DFT results

HSE06 on r2SCAN+rVV10 geometries gives polar orthorhombic (Pca21) ZrO₂ with Ce on 12.5% of the cation sites ((001)-oriented film at -2% epitaxial strain, biaxial, one Zr₂₈Ce₄O₆₄ special quasirandom structure, uniform switching in which polar layers become spacers and vice versa) (remark: not checked against measurements) a polarization reversal barrier of 22.7 meV per formula unit.
RPBE gives interstitial C next to a vacancy of Ni in Ni3Si [Pm-3m] (remark: not checked against measurements) an E_f − E_f,min for C sites, Ni-rich limit bounded by zero native defect formation energy of 1.19 eV, an E_f − E_f,min for C sites, Si-rich limit bounded by zero native defect formation energy of 0.65 eV and an E_f − E_f,min for C sites at mid-range chemical potentials of 0.92 eV.
HISS + transition-state theory with r2SCAN prefactors predicts that interstitial H in amorphous In-Zn oxide (In:Zn = 1:5) (150-atom sample no. 2) (remark: a learned potential made the glass; the activation energy is too high, to judge by measurements) has a lg(D_0 / cm² s⁻¹), charge state +1, Arrhenius fit over 100–400 °C of -1.1.
PBE0-D3(BJ)/SMD//B3LYP-D4 gives F⁻-induced Hf–O bond scission in the HfO₂ model cluster Hf(OH)₃-OHf(OH)₃ in water (plus 2 explicit H2O, etchant conc. 1 M, route beginning with attachment of the incoming group to the metal) (remark: this method missed its lab check; the change with temperature is unreliable; the metal has fewer neighbors than in many solids, so may react far more easily than its film; the metal may hold too few waters; ωB97M-V's barriers on metals are below measured ones; forms with a further bridge, which can be much lower, were left out) a log10 of the per-bond transition state theory rate in s⁻¹ at 80 °C in 1 M etchant of 5.6.
r2SCAN gives a Ga vacancy with added H near the interface of amorphous SiO2 on β-Ga2O3(-201) (2.5 Å into the β-Ga2O3 from interface 1) (remark: one site in one model; not checked against measurements) a binding energy (positive if bound) relative to interstitial H 5.2 Å into the β-Ga2O3 (Fermi level at mid-gap of β-Ga2O3) of 1.73 eV and a binding energy (positive if bound) relative to interstitial H 5.2 Å into the β-Ga2O3 (Fermi level at the CBM of β-Ga2O3) of 2.22 eV.
r2SCAN on r2SCAN+rVV10 geometries predicts that Br-doped 2H-MoTe₂ (P63/mmc) with 1% of Te sites substituted (2.6×10²⁰ cm⁻³) (layered bulk, q = 0 dopants in a periodic supercell, cell fixed at the host r2SCAN+rVV10 lattice, dopant site m, spin-orbit coupling not included) (remark: not checked against measurements) has a calculated forbidden energy gap of the dopant-free host of 0.879 eV.
r2SCAN+rVV10 gives HfCp(NMe2)3 adsorbed on hydroxylated bixbyite In2O3(111), with 3.4 bridging OH per nm² (intact molecule, surface coverage 0.56 nm^-2) (remark: a bond of the surface opens) a surface deformation energy of 1.03 eV, a molecular deformation energy on adsorption of 1.74 eV, a ΔE_int of the deformed adsorbate and slab of -4.35 eV and a nonlocal vdW term of the adsorption energy of -0.99 eV.
rev-vdW-DF2 gives the band of the Si-N stretch of NH2 bonded to Si (2 modes per cell) at the reacting site before the step N-H* + SiMe2(NMe2)2 → N-SiMe(NMe2)2* + CH4 on (0001) surface of β-Si₃N₄ bearing 6.0 NH₂ and 6.0 NH per square nanometer (simulation cell of 1.5 nm²) (remark: not checked against measurements) an absolute IR intensity A per cell (E-field perpendicular to the surface) of 39 km/mol.
PBEsol predicts that a 2-atom Ru cluster on bare Si(100), with buckled dimers (p(2×2)) (lowest form found, including any reaction with the surface) (remark: the same calculation in r2SCAN+rVV10 missed its lab check; an atom lies within the surface; the lowest form lies wholly beneath the top layer; it reacts with the surface, and a lower structure may well be missing) has a binding energy per atom relative to isolated adatoms (positive = bound) of -0.80 eV, an excess energy per atom relative to the bulk metal of -0.25 eV and a cohesive energy per atom of the adsorbed cluster, including its bonding to the surface, vs. free atoms (positive = bound) of 8.02 eV.
LC-ωPBE-D3(BJ)/SMD//B3LYP-D4 with no outer waters gives the aqueous-phase process [Ru(H₂O)₆]²⁺ + C₁₀H₁₂N₂O₈⁴⁻ → [Ru(C₁₀H₁₂N₂O₈)(H₂O)]²⁻ + 5 H₂O (ligand, in any protonation state: ethylenediaminetetraacetate) (remark: the same calculation in ωB97M-V/SMD missed its lab check; the method's mean absolute error on like measurements is 10.4 log units) a base-10 logarithm of the binding constant K at 25 °C of 56.6.
HSE06 + one-dimensional multiphonon theory predicts that the Te vacancy (V_Te) in zinc telluride ZnTe (spin magnetic moments of 1 and 0 μB in charge states +1 and 0, respectively) (remark: one charge is never the lowest (negative U); one vibration describes it poorly; from an extrapolated curve; such values missed their lab check badly, and real capture can be far faster) has a hole capture cross-section σ_p at room temperature via direct multiphonon emission, defect charge q = 0 before capture of 4.3e-15 cm², a hole capture cross-section σ_p at 150 K via direct multiphonon emission, defect charge q = 0 before capture of 2.4e-15 cm², a hole capture cross-section σ_p at 450 K via direct multiphonon emission, defect charge q = 0 before capture of 4.6e-15 cm², a nonradiative hole capture coefficient at room temperature, direct multiphonon emission, for a centre initially in charge state 0 of 5.9e-08 cm³/s and a thermal activation energy of σ_p near 300 K, hole capture by the defect in charge state 0 of 0.01 eV.
HSE06 predicts that N on O's site in hexagonal La2O3 [P-3m1] (net spin 1 μB at charge +4 and 2 μB at charge +3, in a metastable form at charge +4) (remark: may be a broken-symmetry spin state; one charge is never the lowest (negative U); such values missed their lab check) has a photoluminescence linewidth at 0 K for recombination of a conduction-band electron with the defect in charge state +4 of 0.45 eV.